First-principles data

crystal	space group	system	method	Fermi contact hyperfine coupling a<sub>iso</sub> of ¹⁷O [MHz]	A<sub>dip</sub>(¹⁷O) (A∥ = A<sub>iso</sub> + 2A_dip) [MHz]	C<sub>Q</sub>(¹⁷O) [MHz]	asymmetry parameter η	site spin magnetisation (Voronoi-cell integration) [electrons]	s-projected spin magnetization within the atom's PAW sphere [electrons]
α-Al2O3	R-3c	C on O's site next to Hf on Al's site, charge 0, spin 1/2, about C1 symmetry, nucleus: O with 4 Al at 1.86 to 1.97 Å, 2.63 Å from the atom with the most spin	HSE06	-24.5	-5.48	2.19	0.39	0.036	0.003